Computed values

HSE06+D3 gives ordered Hf0.25Zr0.75S2 (No. 166) a calculated E_gap of 1.74 eV.
In experiments on Bi2Te2Se (R-3m), the band gap is 0.3 eV. TM gives Bi2Te2Se (No. 11) a calculated E_gap of 0.48 eV.
HSE gives a (110) slab of NbTi2Sb (approximately 10 Å thick, indexed in the ordered unit cell, with P on the outermost Sb sites) a calculated E_gap of 0.00 eV.
HSEsol gives the (100) surface of Li2MgTiO4 (I-4m2) (6.0 Å film) a calculated E_gap of 3.55 eV.